DFT results

[r²SCAN] o-HfO₂ [Pca2₁, orthorhombic], hydrogen-titanium pair (Hᵢ–Ti_Hf), charge +2, C1 symmetry, atom: the defect's H, with 1 O, 1 Ti and 1 Hf as neighbours: distance H···O (to the nearest acceptor that the O-H faces) = 1.85 Å, distance O···O (to the nearest acceptor that the O-H faces) = 2.65 Å, angle O-H···O (to the nearest acceptor that the O-H faces) = 137 degrees